DFT results

At the r2SCAN meta-GGA level, Rh3PtGa4 (I4/mmm, No. 139) shows an EFG Vzz (Pt) of -3.62 ×10²¹ V/m² and an EFG asymmetry (Pt) of 0.00.

According to r2SCAN meta-GGA, Sr2Cu3AuAl4 (P-4m2, No. 115) has an Au NQCC (absolute value) of 29.8 MHz and an Au NQR frequency ν_NQR (highest line) of 14.9 MHz.